First-principles data

hafnium dioxide, thin (100)-oriented layer, thickness of about 9 Å, with substitution of the outermost Hf by Ti | PBEsol | mean distance to the nearest neighbour: 1.972 Å | height between the outermost atoms: 7.069 Å | distance from a replaced site to the nearest atom of the rest of the film: 1.863 Å
beta-InSe (space group P63/mmc), sheet, 2 layers | PBE+D3(BJ) | mean distance to the nearest neighbour: 2.662 Å | height between the outermost atoms: 13.78 Å | mean spacing of the layers: 8.392 Å
PtTiSi2 (space group Pmn21), (100) facet, film 4.0 angstroms in thickness | PBEsol | mean distance to the nearest neighbour: 2.448 Å | distance between the film's outermost nuclei: 2.269 Å | shortest distance between two atoms: 2.416 Å
In4AlP3As2 (space group R3m), (11-20) surface, 6.2 Å film | LDA | mean distance to the nearest neighbour: 2.483 Å | distance between the film's outermost nuclei: 4.811 Å | shortest distance between two atoms: 2.339 Å
CdMg3O4 (space group C2/m), (010) facet, film 7.7 angstroms in thickness | PBE | mean distance to the nearest neighbour: 2.076 Å | distance between the film's outermost nuclei: 6.448 Å | shortest distance between two atoms: 1.959 Å
Pt3Al (space group I4/mcm), (101) surface, 6.7 Å film | PBEsol | mean distance to the nearest neighbour: 2.681 Å | distance between the film's outermost nuclei: 4.426 Å | shortest distance between two atoms: 2.672 Å
zinc silicon nitride (space group R3m), (11-20) facet, film 7.6 angstroms in thickness | PBEsol | mean distance to the nearest neighbour: 1.761 Å | distance between the film's outermost nuclei: 6.836 Å | shortest distance between two atoms: 1.639 Å
GaInSb2 (space group Cm), (010) facet, film 8.6 angstroms in thickness | PBEsol | mean distance to the nearest neighbour: 2.786 Å | distance between the film's outermost nuclei: 6.374 Å | shortest distance between two atoms: 2.685 Å
LiAgCl2 (space group R-3m), (10-10) facet, film 8.6 angstroms in thickness | r²SCAN | mean distance to the nearest neighbour: 2.432 Å | distance between the film's outermost nuclei: 9.085 Å | shortest distance between two atoms: 2.235 Å
W, (110) film, about 9 Å thick, with Mo for the outermost W | PBEsol | mean distance to the nearest neighbour: 2.652 Å | height between the outermost atoms: 6.508 Å | distance from a replaced site to the nearest atom of the rest of the film: 2.652 Å
VTi2CN2 (space group P-3m1), (10-10) facet, film 5.2 angstroms in thickness | PBE (remark: doubtful) | mean distance to the nearest neighbour: 1.939 Å | distance between the film's outermost nuclei: 4.092 Å | shortest distance between two atoms: 1.828 Å
rutile vanadium(IV) oxide, (100) facet, film 4.6 angstroms in thickness | PBE | mean distance to the nearest neighbour: 1.803 Å | distance between the film's outermost nuclei: 4.197 Å | shortest distance between two atoms: 1.798 Å
HgMgS2, (110) film, about 11 Å thick ({100} on the underlying cubic axes), with Be for the outermost Hg | PBEsol | mean distance to the nearest neighbour: 2.427 Å | height between the outermost atoms: 8.264 Å | distance from a replaced site to the nearest atom of the rest of the film: 2.052 Å
rock-salt CaSe (space group Fm-3m), (001) surface, 11.8 Å film | r²SCAN | mean distance to the nearest neighbour: 2.938 Å | distance between the film's outermost nuclei: 9.014 Å | shortest distance between two atoms: 2.903 Å
SnPb (space group Pmma), (100) facet, film 4.7 angstroms in thickness | PBEsol | mean distance to the nearest neighbour: 3.197 Å | distance between the film's outermost nuclei: 3.163 Å | shortest distance between two atoms: 3.163 Å
FeRu (space group P4/mmm), (110) surface, 9.1 Å film | PBEsol (remark: doubtful) | mean distance to the nearest neighbour: 2.458 Å | distance between the film's outermost nuclei: 7.252 Å | shortest distance between two atoms: 2.398 Å
α-cristobalite silicon dioxide, (001) facet, film 5.3 angstroms in thickness | PBEsol | mean distance to the nearest neighbour: 1.572 Å | distance between the film's outermost nuclei: 3.905 Å | shortest distance between two atoms: 1.523 Å
KSbO2 (space group C2/c), (001) surface, 4.6 Å film | PBEsol | mean distance to the nearest neighbour: 2.112 Å | distance between the film's outermost nuclei: 2.693 Å | shortest distance between two atoms: 1.894 Å
TiZrSi2 (space group Pmn21), (100) facet, film 7.5 angstroms in thickness | PBE | mean distance to the nearest neighbour: 2.506 Å | distance between the film's outermost nuclei: 5.753 Å | shortest distance between two atoms: 2.386 Å
Ti2ZrN3 (space group I4/mmm), (110) facet, film 4.4 angstroms in thickness | PBE | mean distance to the nearest neighbour: 2.100 Å | distance between the film's outermost nuclei: 2.251 Å | shortest distance between two atoms: 2.064 Å
Ta2AsP (space group Imm2), (010) surface, 3.4 Å film | PBE | mean distance to the nearest neighbour: 2.463 Å | distance between the film's outermost nuclei: 4.809 Å | shortest distance between two atoms: 2.425 Å
trisodium bismuthide (space group Fm-3m), (110) facet, film 10.8 angstroms in thickness | PBEsol | mean distance to the nearest neighbour: 3.190 Å | distance between the film's outermost nuclei: 8.728 Å | shortest distance between two atoms: 3.155 Å
rutile MgF2 (space group P42/mnm), (001) surface, 10.8 Å film | PBE | mean distance to the nearest neighbour: 1.953 Å | distance between the film's outermost nuclei: 9.343 Å | shortest distance between two atoms: 1.892 Å
AlBNP (space group Cm), (010) facet, film 4.6 angstroms in thickness | PBEsol | mean distance to the nearest neighbour: 1.694 Å | distance between the film's outermost nuclei: 3.984 Å | shortest distance between two atoms: 1.435 Å
Bi2Sb2SeS2Te3, sheet | PBE | mean distance to the nearest neighbour: 2.839 Å | height between the outermost atoms: 7.394 Å | lattice constant a: 4.219 Å | lattice constant b: 7.297 Å | mean distance from Se to its 3 nearest neighbours: 3.082 Å | mean distance from S to its 3 nearest neighbours: 2.735 Å
NbTa2Ge6 (space group C222), (001) facet, film 6.8 angstroms in thickness | PBE | mean distance to the nearest neighbour: 2.662 Å | distance between the film's outermost nuclei: 4.883 Å | shortest distance between two atoms: 2.591 Å
beta-Sn (space group I41/amd), (100) surface, 17.3 Å film | LDA | mean distance to the nearest neighbour: 2.946 Å | distance between the film's outermost nuclei: 14.52 Å | shortest distance between two atoms: 2.946 Å
Ru2Sb2TeS (space group P21), (001) facet, film 6.0 angstroms in thickness | PBE | mean distance to the nearest neighbour: 2.429 Å | distance between the film's outermost nuclei: 4.890 Å | shortest distance between two atoms: 2.220 Å
Hf4CN (space group Cmmm), (010) facet, film 3.8 angstroms in thickness | PBEsol | mean distance to the nearest neighbour: 2.198 Å | distance between the film's outermost nuclei: 2.899 Å | shortest distance between two atoms: 2.186 Å
tantalum monocarbide, thin (110)-oriented layer, thickness of about 8 Å, with substitution of the outermost Ta by Ti | PBEsol | mean distance to the nearest neighbour: 2.006 Å | height between the outermost atoms: 6.664 Å | distance from a replaced site to the nearest atom of the rest of the film: 1.973 Å
GaVGe2 (space group P3m1), (11-20) surface, 6.2 Å film | PBEsol (remark: doubtful: the cell's symmetry or starting geometry may have kept it from a lower structure) | mean distance to the nearest neighbour: 2.498 Å | distance between the film's outermost nuclei: 4.872 Å | shortest distance between two atoms: 2.437 Å
3R-molybdenum(IV) sulfide, free-standing 2D crystal, thickness of 2 layers | PBE+D3(BJ) | mean distance to the nearest neighbour: 2.400 Å | height between the outermost atoms: 9.158 Å | mean spacing of the layers: 6.025 Å